Simulation summary

reaction Al(CH3CH(CH2)CH3)3(g) + Ru(CO)5(g) → RuAl(s) + 3 CH3C(CH2)CH3(g) + 5 CO(g) + 3/2 H2(g) by ωB97M-V with measured sublimation enthalpies and rev-vdW-DF2's formation energy of the solid (remark: this method missed its lab check) -> heat of reaction at 298 K (ΔH) 2.25 eV
three-step thermal ALD of Mo on the Mo(321) surface with sequential Mo(C6H6)2, O3 and H2 exposures, doses: 10 Pa for 2 s then 100 Pa for 10 s then 100 Pa for 10 s, with 5 s purges by a mean-field microkinetic model on RPBE//rev-vdW-DF2 (worse than guessing on published processes) (remark: this model missed its lab check; every site acts as a step edge in the model; the precursor already loosens a ligand as it lands; the model has no sink for the precursor's carbon, so any that stays limits growth; saturation is unsure, as dense layers rebuild the surface; the window has gaps; near this end, the outcome rests on a by-product's vapour pressure, which is very unsure; near this end, the lack of growth may be false, as a ligand can't leave in the model) -> lower bound of the atomic layer deposition temperature window, scanned over 50–400 °C 300 °C